Calculated properties

[LAK on r2SCAN geometries] underdense amorphous InGaZnO₄ of density 5.24 g/cm³, O atom (bonded to 2 In and 1 Ga at 1.84 to 2.12 Å), non-defective cell, melt-quench realization 1 (remark: such values missed their lab check; a learned potential made the glass): C_Q(¹⁷O) = 4.07 MHz
[PBEsol + Landauer transport] hcp Ru(0001) / C40 VSi2(0001) junction, stacking listed from the bottom, 3:1 coincidence supercell, up to 1.7% strain, close-packed rows aligned (remark: the same calculation in r2SCAN missed its lab check on sharp joins of pure metals; an idealized interface): resistance-area product = 2.59 fΩ m², average reflection probability R for electrons incident from the lower Ru side = 85.9 %, mean electron reflection probability for incidence from the upper VSi₂ = 39.7 %, area-normalized Landauer conductance = 0.2424 ×10¹⁵ S/m²
[DD-r2SCAN] rhombohedral LaAlO3 [R-3c], Mg on Al's site, in its lowest form at each charge (remark: rough, as the host's stress is far from linear; the supercell may bias an open shell's anisotropy; not checked against measurements): lowest principal elastic dipole moment at charge 0 (positive sign: defect expands the lattice) = 3.0 eV, intermediate eigenvalue of the elastic dipole tensor in charge state 0 (positive for lattice expansion) = 12.9 eV, maximum eigenvalue of the elastic dipole tensor Pij for q = 0 (positive = expansive) = 13.8 eV
[rev-vdW-DF2//r2SCAN+rVV10] clean (0001) facet of Ru, bis(acetylacetonato)dicarbonylruthenium adsorbed, A = 1.57 nm² per cell (remark: this method missed its lab check on desorption; the adsorbed molecule has a nearly broken bond): E_ads of the molecule (negative = bound) = -3.51 eV
[r2SCAN-D4//ωB97X-D3(BJ)] reactant complex for gas-phase oxidative addition of HCl to Mo(CO)₅ to give MoHCl(CO)₅, multiplicity: singlet (remark: not checked against measurements): enthalpy relative to the separated reactants at 298 K = -54.3 kJ mol⁻¹
[r2SCAN+rVV10] wurtzite Al₀.₆₇Sc₀.₃₃N alloyed with B at 16.7% of the cation sites, (0001) film, -2% epitaxial strain, one Al₂₄Sc₁₆B₈N₄₈ SQS supercell (remark: this method missed its lab check): electronic dielectric constant in the basal plane = 5.31, high-frequency relative permittivity ε∞ along c = 5.36
[HSE06 ΔSCF on r2SCAN geometries] a-InGaZnO (In:Ga:Zn = 2:2:1), O atom (neighbours Ga at 1.97 Å (which has 5 O), In at 2.17 Å (5 O), In at 2.32 Å (5 O), In at 2.33 Å (5 O)), non-defective cell, melt-quench realization 6 (remark: not checked against measurements; a learned potential made the glass): core-electron binding energy shift ΔCEBE of O 1s from the O mean in the defect-free film = -0.02 eV
[r2SCAN + T-matrix and Boltzmann transport] zinc-blende Ge₀.₅Si₀.₅ [F4̄3m, no. 216], Au_Ge, ordered host, 1×10²⁰ defects per cm³ in charge state -1, excluding free-carrier scattering (remark: this method missed its lab check on dopants that give free carriers; rough, as its electronic state depends on the k-points; the real, disordered material conducts heat much less well; sensitive to a small gap between the defect's levels): κph at 300 K for a 20 nm phonon-boundary scattering length = 6.79 W/(m K), κph at 300 K for a 100 nm phonon-boundary scattering length = 11.9 W/(m K), κph at 300 K for a 1000 nm phonon-boundary scattering length = 16.6 W/(m K)
[DFT (r2SCAN)] a-InGaZnO (In:Ga:Zn = 4:2:3), Zn atom (bonded to 4 O; 3.39 Å from the defect) at an O vacancy holding one H (charge -1; as H on metal; the missing O was bonded to 1 In, 1 Ga and 2 Zn; nearest metals Zn at 1.6 Å, In at 2.0 Å, In at 2.2 Å, Zn at 2.3 Å and Ga at 3.0 Å) (remark: not checked against measurements; a learned potential made the glass; it may ionize in a larger cell; metals trap two of the electrons, and in HSE06 such forms are almost never as stable as charge +1; without the cell's charged background, about 0.2 eV higher per unit of positive charge; with the core hole its sign may differ): Zn 1s binding energy shift without final-state effects, relative to the Zn average in the defect-free film = 0.24 eV, initial-state chemical shift of the Zn 1s XPS binding energy from the same atom's defect-free value = 0.01 eV
[B3LYP-D4/C-PCM] third intermediate in the aqueous cleavage of the Si-O bond of Si(OH)3-OAs(OH)2 (a cluster model of arsenic-doped oxide) by HF with H3O⁺, 3 further explicit waters, etchant at 1 mol/L, its parts already together, associative path; at this point: adduct: r(Si–O_leaving) = 1.870 angstrom, Si–F distance to the incoming group = 1.688 angstrom, angle between the newly formed bond and the leaving-group bond = 178 deg
[ωB97M-V/C-PCM//B3LYP-D4] reaction NH₂OH + Si(NH₂)₄ → NH₃ + Si(NH₂)₃(ONH₂) in aqueous solution, 1 M in pure H2O, no dissociation, no explicit solvent waters (remark: checked against only a few measurements): reaction free energy at 25 °C = -39.5 kJ mol⁻¹
[LAK + Boltzmann transport with a constant relaxation time] AuCu3-type ScIn3 [Pm-3m], r2SCAN structure (remark: the same calculation in r2SCAN missed its lab check on Hall coefficients for a constant mean free path): ordinary low-field Hall coefficient RH at 295 K (negative for electrons) = -4.45 ×10⁻¹⁰ m³/C
[DFT (PBEsol)] Mg at the Σ5 (210)[001] symmetric tilt grain boundary in fcc Ir, 1.21 solute atoms per nm² (remark: the same calculation in r2SCAN missed its lab check): ΔE_seg of the lowest-energy segregation site vs. the most stable bulk Ir site (negative = favourable) = -0.59 eV
[r2SCAN+rVV10] hydroxylated m-ZrO₂(1̄11) slab carrying 4.5 bridging OH per nm², trimethoxy(propyl)silane adsorbed, A = 1.33 nm² per cell (remark: includes a rearrangement of the surface): closest O···Zr contact, O of the molecule to Zr of the surface = 2.20 angstrom, closest Si···O contact, Si of the molecule to O of the surface = 1.84 angstrom, closest O···H contact, O of the molecule to H of the surface = 1.50 angstrom, maximum Si-O bond strain in the molecule on adsorption = 11 %, Bader charge of the adsorbate = 0.14 e
[r2SCAN+rVV10] amorphous Si2N2O, reaction Si-O + H2O → Si-OH + H-O of one molecule with one Si-O bond, at one 1.64 Å bond picked as typical, with the attacked Si bonded to 1 O and 3 N, and the leaving O to 2 Si at an angle of 114° to the bond, with the molecule beside it, before it reacts (remark: a learned potential made the glass; other bonds change too): distance between the attacked Si and the leaving O = 1.63 angstrom, Si–O distance (attacked atom to the molecule's O) = 3.08 angstrom, interatomic distance between the reacting molecule's O and the migrating H = 0.99 angstrom, interatomic distance between the departing O and the migrating H = 2.50 angstrom
[RPBE on r2SCAN+rVV10 geometries] lone In atom on substrate-free pristine single-layer graphene (remark: the same calculation in r2SCAN+rVV10 missed its lab check; may not be converged): E_sheet + E_free atom − E_sheet+atom at the most stable site = 0.37 eV, energy of the transition state for crossing the sheet, with the free atom as zero = 11.36 eV
[harmonic transition-state theory on r2SCAN+rVV10//rev-vdW-DF2] the reaction BOC(CH3)(CHC(CH3)(O))* → acac* + B* on Rh(211), acac: acetylacetonate (remark: the same calculation in rev-vdW-DF2 missed its lab check on barriers; the slab's lower magnetic state isn't used): log10(kf/s⁻¹) at 200 °C = -0.4, log10(kf/s⁻¹) at 300 °C = 2.0, log10(kf/s⁻¹) at 400 °C = 3.7, log10(k_rev/s⁻¹) at 300 °C, per site at unit coverages = 4.0
[r2SCAN+rVV10] Si(100)-(2×1), with one I on each dimer atom, etch step (*Si)2(*SiI)SiI + HI(g) → (*Si)(*SiI)SiI2 + *SiH (HI breaking the Si-Si back bond), 1.18 nm² cell (remark: includes the strain of a crowded layer; its k-points omit Γ, so the gap may be too wide): theoretical Eg of the thin slab before reaction, surface states included = 1.40 eV, theoretical Eg of the thin slab at the TS, surface states included = 1.17 eV, theoretical thin-slab energy gap with the products still on the surface, taking surface states into account = 1.37 eV
[r2SCAN-D4//ωB97X-D3(BJ)] gas-phase dissociative ionization e⁻ + MoCl4(PMe3) → MoCl4⁺ + PMe3 + 2 e⁻ (remark: not checked against measurements): thermochemical reaction threshold ΔE(0 K) = 10.00 eV
[B2GP-PLYP-D3(BJ)//ωB97X-D3(BJ)] process Nb(O)H(g) + e⁻ → NbO(g) + H⁺(g) + 2e⁻ (remark: not checked against measurements): thermochemical reaction threshold ΔE(0 K) = 16.23 eV
[a collision-limit estimate on ωB97M(2)//PBE0-D3(BJ)] gas-phase reaction Ga(NMe2)2(OH) → Ga(NMe2)(OH) + NMe2 (remark: not checked against measurements): log10(k∞,max/s⁻¹) at 200 °C = -14.3, log10(k∞,max/s⁻¹) at 300 °C = -8.4, log10(k∞,max/s⁻¹) at 400 °C = -4.3
[transition-state theory on r2SCAN+rVV10] amorphous HfO2 with 6.7 OH per nm², reaction O-H* + Hf(NMe2)4 → O-Hf(NMe2)3* + HNMe2 (Hf(NMe2)4 = tetrakis(dimethylamido)hafnium) at a full inhibitor layer of methanethiol (bound by MeSH + OH* → CH3S* + H2O; 3.3 per nm²), less one molecule per cell,, 1.19 nm² cell, gas at 10 Pa (remark: not checked against measurements; one patch of a glass that a learned potential made; with estimated vibrations): lg(r_net / s⁻¹) per site, competing pathways excluded, T = 150 °C = 4.1, lg(r_net / s⁻¹) per site, competing pathways excluded, T = 250 °C = 4.1, lg(r_net / s⁻¹) per site, competing pathways excluded, T = 350 °C = 4.0
[rev-vdW-DF2] the reaction Nb(cyclo[CCHCHCHCH])* → Nb* + cyclo[CCHCHCHCH]* on Si-terminated NbSi2(10-12) (remark: this method missed its lab check; the surface itself rearranges; a much lower path may exist; DFT didn't follow the whole path; the saddle is mainly another motion than the bond's breaking): intrinsic activation energy of the surface step, from the adsorbed reactant = 2.76 eV
[HSE06-D3(BJ)//r2SCAN+rVV10] dried a-SiO₂ with strained, exposed Si sites and 1.4 free OH/nm², reaction BCl3 → BCl2* + Cl*, A = 1.45 nm² per cell (remark: r2SCAN+rVV10 missed its lab check on barriers; one patch of a glass that a learned potential made; the slab has a lower form): Ea from the adsorbed state = 0.37 eV, transition-state energy relative to the separated reactants = -0.29 eV